Simulation summary

compound & space group & case & functional & remark & energy of substitution [eV] \\
\hline
cubic TiHf$_{3}$N$_{4}$ & No. 221 & Zr$_{Ti}$ defect, 1 in 4 & DFT-PBEsol & - & -0.18 \\
Nb2W2MoS10 & - & Se substituting for S (site 4 of 5) in a sheet, 1 in 20 & DFT (LDA) & doubtful: it includes the strain energy of another functional's geometry & 0.76 \\
cubic NbO & No. 221 & Se$_{O}$ defect, 1 in 12 & DFT (r2SCAN) & - & 6.10 \\
InGaO3 & Cm & As substituting for O (next to 2 Ga), 1 in 18 & DFT (LDA) & doubtful: it includes the strain energy of another functional's geometry & 4.97 \\
trigonal Zn$_{2}$CaSb$_{2}$ & No. 164 & Bi$_{Ca}$ defect, 1 in 6 & DFT (r2SCAN) & doubtful: it includes the strain energy of another functional's geometry & 3.60 \\
Re2B & I4/mcm & Fe substituting for Re, 1 in 16 & DFT (r2SCAN) & doubtful: it includes the strain energy of another functional's geometry & 0.52 \\
monoclinic Zn$_{3}$Cd$_{2}$S$_{5}$ & No. 8 & Cu$_{Zn}$ defect (site 2 of 3), 1 in 9 & PW91 & doubtful: it includes the strain energy of another functional's geometry & 1.77 \\
rhombohedral AlRu & No. 166 & Ge$_{Al}$ defect, under -1.5% of biaxial strain in the (111) plane, 1 in 16 & DFT-PBE & doubtful: it includes the strain energy of another functional's geometry & 0.48 \\
beta-Ge$_{3}$N$_{4}$ & - & Al$_{Ge}$ defect, 1 in 12 & PBEsol+D3(BJ) & doubtful: it includes the strain energy of another functional's geometry & -1.29 \\
monoclinic Ge$_{4}$Si & No. 8 & Ga$_{Ge}$ defect (site 1 of 8), 1 in 24 & DFT-PBEsol & doubtful: it includes the strain energy of another functional's geometry & 0.18 \\
YB4 & P4/mbm & C substituting for B (site 2 of 3), 1 in 32 & DFT (LDA) & - & 1.17 \\
hexagonal NiCrAs & No. 189 & Si$_{As}$ defect (next to 3 Cr and 6 Ni), 1 in 9 & DFT-PBE & - & -0.52 \\